Simulation summary

crystal	space group	functional	direct absorption onset at α = 10 μm⁻¹ [eV]
monoclinic Rb₂NpCl₂F₄	C2/m, monoclinic	r2SCAN+rVV10 shifted to the HSE06 gap	7.44